We ran DFT-r2SCAN on AlAs$_{4}$In$_{4}$Sb (space group R3m) (cell parameters taken from In$_{4}$AlP$_{4}$Sb) and found that its avg. NN distance r$_{NN}$ is 2.544 Å and its average distance from the As site to its 4 nearest neighbors is 2.552 Å. When BrCaO (space group C2/m) is calculated with DFT-r2SCAN, the avg. NN distance r$_{NN}$ is 2.249 Å, the cell length a is 6.653 Å, the b-axis lattice constant is 4.143 Å and the average distance from the Br site to its 10 nearest neighbors is 3.470 Å. When Au$_{2}$Cu$_{2}$S$_{4}$Ti (space group I$\bar{4}$2m) (cell parameters taken from Ag$_{2}$Cu$_{2}$TiS$_{4}$) is calculated with DFT-r2SCAN, the avg. NN distance r$_{NN}$ is 2.363 Å and the average distance from the Au site to its 4 nearest neighbors is 2.571 Å. When Cu$_{2}$GeHgS$_{2}$Te$_{2}$ (space group Fmm2) (under biaxial strain of +1.6% in the (010) plane, other dimensions fixed) is calculated with DFT-r2SCAN, the avg. NN distance r$_{NN}$ is 2.448 Å, the shortest Cu–neighbor distance in the first coordination shell is 2.345 Å and the d$_{max}$ from Cu to its first coordination shell is 2.605 Å. We ran DFT-r2SCAN on ordered MgSe$_{0.5}$Te$_{0.5}$ (space group P3m1) (under biaxial strain of -1.5% in the (0001) plane, other dimensions fixed) and found that its avg. NN distance r$_{NN}$ is 2.607 Å, its shortest Te–neighbor distance in the first coordination shell is 2.720 Å and its d$_{max}$ from Te to its first coordination shell is 2.778 Å. When LaScNi4In2 (space group P-6m2) (on the lattice of LaYNi4In2) is calculated with DFT-r2SCAN, the avg. NN distance r$_{NN}$ is 2.657 Å and the average distance from the Sc site to its 14 nearest neighbors is 2.987 Å. We ran DFT-r2SCAN on AuIrMoV (space group Pmmm) (cell parameters taken from VMoIrRh) and found that its avg. NN distance r$_{NN}$ is 2.702 Å and its average distance from the Au site to its 12 nearest neighbors is 2.711 Å. When HfZr5Al3N3 (space group Cm) (on the lattice of HfZr5Ga3N3) is calculated with DFT-r2SCAN, the avg. NN distance r$_{NN}$ is 2.409 Å and the average distance from the Al site to its 13 nearest neighbors is 3.125 Å. When CaAl3Au4 (space group P4/mmm) (on the lattice of CaMg3Au4) is calculated with DFT-r2SCAN, the avg. NN distance r$_{NN}$ is 2.855 Å and the first-shell ⟨d⟩ at the Al site is 2.976 Å. When ZnTe (space group F-43m) (+6.75% shear strain between [001] and [110]) is calculated with DFT-r2SCAN, the avg. NN distance r$_{NN}$ is 2.620 Å, the shortest Te–neighbor distance in the first coordination shell is 2.620 Å and the d$_{max}$ from Te to its first coordination shell is 2.681 Å. We ran DFT-r2SCAN on BaSr2ZrAl2O9 (space group P-3m1) (+1% biaxial strain in the (0001) plane, other dimensions held) and found that its avg. NN distance r$_{NN}$ is 2.105 Å, its shortest Zr–neighbor distance in the first coordination shell is 2.085 Å and its d$_{max}$ from Zr to its first coordination shell is 2.085 Å. When AsCdISr (space group R$\bar{3}$m) (under biaxial strain of +2% in the (0001) plane, other dimensions fixed) is calculated with r²SCAN+D3(BJ), the avg. NN distance r$_{NN}$ is 3.013 Å, the shortest Cd–neighbor distance in the first coordination shell is 2.784 Å and the d$_{max}$ from Cd to its first coordination shell is 2.792 Å.